{"formula": "monoclinic HfO2", "sg": "P2_1/c", "case": "La-for-Hf substitution complexed with a Cu interstitial defect (La_Hf–Cu_i), charge -2, atom: Cu with 3 O at 1.94 to 2.44 Å and 4 Hf at 2.56 to 2.80 Å, part of the defect", "xc": "r2SCAN ΔSCF", "remark": "such values missed their lab check, which had only other elements", "Cu 2p core-level binding energy shift relative to substitutional Cu on the Hf site in charge state -3 [eV]": 2.33, "initial-state component of the Cu 2p XPS chemical shift, referenced to copper substituting for hafnium in the -3 charge state [eV]": 3.05, "final-state screening term in ΔEB(Cu 2p) relative to Cu_Hf(q = -3) [eV]": -0.72}